DFT results

1. platinum dinitride [Pa$\bar{3}$, no. 205], zinc substitutional on nitrogen ($\mathrm{Zn_{N}}$), sublattice concentration 1/16: PET-OMat-S (machine-learned potential) substitution energy E$_{sub}$ 4.42 eV
2. molybdenum monophosphide [P3m1, no. 156], antimony substitutional on molybdenum ($\mathrm{Sb_{Mo}}$), sublattice concentration 1/18: PET-MAD-S 1.6 (machine-learned potential) substitution energy E$_{sub}$ 4.99 eV
3. In$_{6}$P$_{5}$As [P$\bar{4}$m2, no. 115], sulfur substitutional on phosphorus ($\mathrm{S_{P}}$) (site 2 of 3), sublattice concentration 1/10: MACE-MPA-0 (machine-learned potential) substitution energy E$_{sub}$ -0.30 eV
4. ilmenite-type zinc metagermanate [R$\bar{3}$, no. 148], zirconium substitutional on zinc ($\mathrm{Zr_{Zn}}$), sublattice concentration 1/8: PET-OMAD-S (machine-learned potential) substitution energy E$_{sub}$ -2.35 eV
5. kawazulite (Bi$_{2}$Te$_{2}$Se), zirconium substitutional on bismuth ($\mathrm{Zr_{Bi}}$), sublattice concentration 1/14: r2SCAN+rVV10 (remark: doubtful: it includes the strain energy of another functional's geometry) substitution energy E$_{sub}$ -1.89 eV
6. Ru$_{3}$PtGa$_{4}$ [R$\bar{3}$m, no. 166], germanium substitutional on gallium ($\mathrm{Ge_{Ga}}$) (14-fold site), sublattice concentration 1/16: MACE-MPA-0 (machine-learned potential) substitution energy E$_{sub}$ 0.26 eV
7. YZr2N3 [I4/mmm], C substituting for N (next to 1 Y and 5 Zr), 1 in 15: r2SCAN+rVV10 substitution energy E$_{sub}$ 1.63 eV
8. FeRhCoGa [F-43m], Zn substituting for Ga, 1 in 8: r²SCAN substitution energy E$_{sub}$ 0.59 eV
9. Pd$_{9}$Cu$_{2}$Bi [P4/mmm, no. 123], nickel substitutional on palladium ($\mathrm{Ni_{Pd}}$) (site 2 of 4), sublattice concentration 1/18: r2SCAN+rVV10 (remark: doubtful: it includes the strain energy of another functional's geometry) substitution energy E$_{sub}$ 0.26 eV
10. Zn5S2Se3 [Cm], P substituting for Se (site 2 of 3), 1 in 9: PET-OMat-S+D3(BJ) (machine-learned potential) substitution energy E$_{sub}$ 1.67 eV
11. La$_{2}$MnIr$_{3}$ [R$\bar{3}$m, no. 166], silver substitutional on iridium ($\mathrm{Ag_{Ir}}$), sublattice concentration 1/12: MACE-MPA-0 (machine-learned potential) substitution energy E$_{sub}$ 1.29 eV
12. CuGa3Al2O8 [Imm2], N substituting for O (next to 2 Al and 2 Ga), 1 in 16: SevenNet-0+D3(BJ) (machine-learned potential) substitution energy E$_{sub}$ 2.63 eV